Calculated properties

According to harmonic transition-state theory on rev-vdW-DF2, the reaction HCOOH* → COOH* + H* on Rh(111) precovered with 9.9 CO per nm² (1.01 nm² cell) (remark: this method missed its lab check on clean surfaces' barriers) has a base-10 logarithm of the forward reaction rate constant in s⁻¹ at 200 °C of 0.4, a base-10 logarithm of the forward reaction rate constant in s⁻¹ at 300 °C of 2.4, a base-10 logarithm of the forward reaction rate constant in s⁻¹ at 400 °C of 3.9, a log10 of the reverse reaction rate per site in s⁻¹ at unit coverages and 300 °C of 5.7 and a log10(sr) at 300 °C, with sr the reactive sticking coefficient without blocking by the layer of -7.2.
At the r²SCAN+rVV10//rev-vdW-DF2 level, the reaction Cu(CF3C(O)CC(CF3)O)(vtms)* → Cu(vtms)* + CF3C(O)CC(CF3)O* on Cu(111) (vtms: vinyltrimethylsilane, SiC5H12) (remark: the same calculation in rev-vdW-DF2 missed its lab check; no saddle was found on the path; the top lies below the separated reactants or products) shows an energy of the highest point on the proposed path relative to the adsorbed reactant of 0.07 eV.
At the DFT-r2SCAN level, Pb on Si's site in Si2ON2 (Cmc21) shows a distance between Pb and its nearest neighbor O in the +1 charge state of 1.98 Å, a Δr(Pb) from the lattice site, q = +1 of 0.43 Å, a distance between Pb and its nearest neighbor O in the 0 charge state of 2.00 Å, a Δr(Pb) from the lattice site, q = 0 of 0.23 Å, a distance between Pb and its nearest neighbor O in the -2 charge state of 2.13 Å and a Δr(Pb) from the lattice site, q = -2 of 1.66 Å.
At the r²SCAN-D4//ωB97X-D3(BJ) level, PBr⁺ formation from gas-phase PBr2 (e⁻ + PBr2 → PBr⁺ + Br + 2e⁻) (remark: not checked against measurements) shows a 0 K thermochemical limit for the reaction of 11.86 eV.
According to transition-state theory on r²SCAN+rVV10, aniline adsorbed on amorphous Al2O3 with 7.2 F per nm² (1.11 nm² cell, gas at 10 Pa) (remark: not checked against measurements; includes a rearrangement of the surface; one patch of a glass that a learned potential made; the slab has a lower form) has a log10 θeq of the intact molecule at 250 °C, neglecting reactions of 0.0.
According to LAK on r²SCAN geometries, an In atom (neighbours O at 2.04, 2.09, 2.12, 2.17 and 2.22 Å; H at 2.45 Å; nearest metal Zn at 2.91 Å; 2.45 Å from the defect) at interstitial H (charge 0; as H on metal; nearest metals Zn at 1.7 Å, In at 2.4 Å, Ga at 2.5 Å, Ga at 2.6 Å and In at 3.0 Å) in amorphous InGaZnO4 (cooled at 3 K/ps) (remark: a learned potential made the glass; the isotropic part lacks core polarization; this form is never the stable one in HSE06) has an isotropic hyperfine interaction with the indium-115 nucleus of -112 MHz, a ¹¹⁵In HFCC (smallest-magnitude principal component) of -109 MHz, an intermediate-magnitude principal value of the ¹¹⁵In hyperfine tensor of -110 MHz and a strongest principal hyperfine coupling to the indium-115 nucleus of -118 MHz.
At the DFT-r2SCAN level, the (V_Ga + Sc_Ga) complex in wurtzite gallium mononitride (net spin 2 μB at charge +1 and 3 μB at charge 0) (remark: may be a broken-symmetry spin state; the spin is unsure; the pair isn't bound at some charges; one charge would lose its carrier to a band; such barriers missed their lab check, and real ones can be far lower) shows a classical thermal barrier for hole capture from the 1D configuration-coordinate model, starting charge state 0 of 0.11 eV and a nonradiative hole capture barrier in the Marcus approximation, charge state 0 before capture of 0.11 eV.
At the DFT-r2SCAN level, the intrinsic stacking fault on (111) in CdTe (F-43m) (with 10×10²⁰ free holes per cm³) shows an expansion normal to the fault plane of 0.024 Å.
According to CCSD(T)//ωB97X-D3(BJ), electron-impact dissociative attachment of SiCl3 gas forming SiCl2 and Cl⁻ (remark: not checked against measurements) has a 0 K thermochemical limit for the reaction of -0.75 eV.
According to DFT-HSE06, a vacancy of Si in 4H-SiC (P63mc) (4H polytype, charge -1, spin 3/2, on the hexagonal site of Si, about C3v symmetry, nucleus: Si with 4 C at 1.89 Å, 4.66 Å from the atom with the most spin, mean of 3 alike) (remark: the isotropic part lacks core polarization) has a ²⁹Si principal hyperfine coupling constant (smallest in magnitude) of -1.03 MHz, an intermediate-magnitude principal value of the ²⁹Si hyperfine tensor of -1.07 MHz and a largest-magnitude principal component of A(²⁹Si) of -1.89 MHz.
At the ωB97M(2)//PBE0-D3(BJ) level, the gas-phase reaction Mo(C6H6)(CO)3 → Mo(CO)3 + C6H6 (remark: not checked against measurements) shows an enthalpy of bond dissociation at 298 K of 292.8 kJ mol⁻¹.
At the r²SCAN+rVV10 level, (Al, Ta) co-doped monoclinic ZrO2 (P21/c) with 6.25% Al and 6.25% Ta on the cation sites (clamped to the polar phase's (001) plane at +2% biaxial strain, in its own lowest orientation, one quasi-random Zr28Al2Ta2O64 cell) shows a density of 5.968 g/cc and an effective phonon frequency of the polar modes of 346 1/cm.
At the PBE0-D3(BJ)/SMD//B3LYP-D4 level, the aqueous oxidation of the Si-H bond of Si(OSiH3)2(SiH3)-H (a cluster model of silicon's native oxide) by H2O2 (3 further explicit waters, etchant at 1 mol/L, multistep oxidation) (remark: this method missed its lab check) shows a relative Gibbs energy of the pre-reactive complex (25 °C, separated reactants as zero) of 35.8 kJ mol⁻¹, a Gibbs free energy of the intermediate (adduct) relative to the separated reactants at 25 °C of 74.1 kJ mol⁻¹, a ΔG(TS2) vs. separated reactants (O–H formation, Si–H and O–O scission, H transfer, 25 °C) of 93.6 kJ mol⁻¹ and a Gibbs free energy change from the separated reactants to the product complex at 25 °C of -430.9 kJ mol⁻¹.
According to r²SCAN+rVV10, (3-aminopropyl)triethoxysilane adsorbed on hydroxylated monoclinic ZrO2(-111), with 4.5 bridging OH per nm² (coverage 0.75 per nm², intact) (remark: a bond of the surface opens) has a q_ads (Bader, net) of 0.07 e and an adsorption-induced vacuum level shift of -0.89 eV.
According to PBEsol + defect scattering theory, off-center Cl on Al's site in ScAl (Pm-3m) (remark: not checked against measurements) has a dilute-limit defect resistivity per at.% of 24.5 μΩ cm per at.%.
According to ωB97X-D3(BJ), the reactant complex of the gas-phase protolysis In(CH3)3 + HCOOH → In(HCOO)(CH3)2 + CH4 (singlet) has a d(H–C) for the bond formed by the reaction of 2.04 Å and a Mayer bond order for the hydrogen–carbon bond established in the course of the reaction of 0.10.
At the r²SCAN+rVV10 level, a bilayer of α-In2Se3-type In2S3 (fourfold side up) on α-In2Se3-type In2S3 (fourfold side down) sliding from AbBcA BaCcB to AbBcA CbAaC stacking (sites lettered from the bottom, anions in capitals) (remark: this method missed its lab check; a layer's own planes slip at some shifts, so it may keep its form only by symmetry) shows a shear DW width (FK model) of 3.57 nm.
At the r²SCAN+rVV10 level, Si/C co-substituted wurtzite Al0.67Sc0.33N (2.08% of cation sites Si, 2.08% of anion sites C) (stress-free, one quasi-random Al31Sc16SiCN47 cell, single domain) (remark: not checked against measurements) shows an elastic constant C11 of 314 GPa, an elastic constant C12 of 153 GPa, an elastic constant C13 of 134 GPa, an elastic constant C33 of 211 GPa and an elastic constant C44 of 104 GPa.
According to transition-state theory on optB88-vdW//r²SCAN+rVV10 (no better than guessing on published processes), the initial uptake of tricarbonyl(trimethylenemethane)ruthenium after the inhibitor bis(dimethylamino)dimethylsilane (100 Pa; a layer with a one-molecule gap in each cell wherever it stays, which leaves SiOCH with none) on clean Ru(0001) vs. methylated amorphous SiO2 as a proxy for SiOCH, with Si-CH3 and OH densities of 2.8 and 1.4 nm⁻² (precursor at 10 Pa) (remark: r2SCAN+rVV10 missed its lab check on sticking probabilities; first steps on ideal surfaces, not a film's selectivity; one patch of a glass that a learned potential made; the slab may have a lower form; this approach missed its lab check on selectivity; uptake on Ru(0001) may be too high; uptake on SiOCH may be too low) has a log10[uptake rate on Ru(0001) / uptake rate on SiOCH] at 150 °C of 8.2.
At the transition-state theory on HSE06-D3(BJ)//r²SCAN+rVV10 with a ωB97M-V cluster correction level, the reaction SiH4(g) → SiH3* + H* (dissociative adsorption; SiH3 goes to the Ge atom and H to the Si atom) at two bonded surface atoms (bare Si and bare Ge) on Si(110) surface with all other surface sites capped by H (1.25 nm² cell) (remark: r2SCAN+rVV10 missed its lab check on barriers) shows a log10 r (r in s⁻¹ per free site), from the gas phase at 1 Torr and 400 °C of 0.6, a log10 r (r in s⁻¹ per free site), from the gas phase at 1 Torr and 600 °C of 1.1, a log10 r (r in s⁻¹ per free site), from the gas phase at 1 Torr and 800 °C of 1.5, a log10 r (r in s⁻¹ per free site), from the gas phase at 1 Torr and 1000 °C of 1.7, a log10 k (s⁻¹) for barrier crossing from the adsorbed state, 400 °C of 7.6 and a log10 k (s⁻¹) for barrier crossing from the adsorbed state, 600 °C of 8.5.
At the PBEsol + non-self-consistent spin-orbit coupling on rescaled r²SCAN geometries level, a freestanding 1.9-nm-thick (10-10)-oriented thin film of Os (osmium) (P63/mmc) (16 atomic layers, both faces Os-terminated and cut 0.79 Å above the next layer, 300 K, current along [0001]) (remark: not checked against measurements; functionals differ widely on its moments) shows a width-normalised Sharvin conductance GSh/W of 21.0 G₀/nm, a ballistic Landauer conductance per cross-sectional area G/A of 0.859 ×10¹⁵ S/m², a ballistic conductance per unit area normalised by its bulk value of 0.617 and a σ/σ_bulk in the constant relaxation time approximation with τ = τ_bulk of 0.404.
According to rev-vdW-DF2, Si in place of one Ni atom 2.1 Å below the Al/Ni-terminated NiAl(110) surface has a height h of Si above the top atoms of the bare surface of -1.78 Å, an off-center displacement of Si of 0.39 Å, a distance from the silicon atom to its nearest nickel neighbor of 2.46 Å, a distance from the silicon atom to its nearest aluminum neighbor of 2.55 Å, a net charge on silicon (Bader partitioning) of -1.15 e and a largest atomic displacement in the host lattice of 0.42 Å.
At the optB88-vdW//r²SCAN+rVV10 level, the reaction MoO2Br* + H2 → MoHOBr(OH)* on surface product of MoO2Br2 + N-H* → N-MoO2Br* + HBr on a-Si3N4 with 4.3 NH2 and 4.3 NH sites per square nanometer (1.16 nm² cell) (remark: not checked against measurements; a lower path may exist; its edge-sharing tetrahedra may be unusually reactive; one patch of a glass that a learned potential made; the precursor's own reaction is doubtful; the slab has a lower form) shows an activation barrier from the adsorbed state of 2.03 eV and a TS energy relative to separated reactants of 1.90 eV.
At the r²SCAN+rVV10 level, HCl adsorbed on Co(0001) precovered with 1 ML H in fcc hollows (coverage 1.19 per nm², intact) shows a q_ads (Bader, net) of -0.03 e, a Δφ upon adsorption of 0.50 eV and an absolute Hirshfeld spin moment of the adsorbate of 0.00 Bohr magnetons.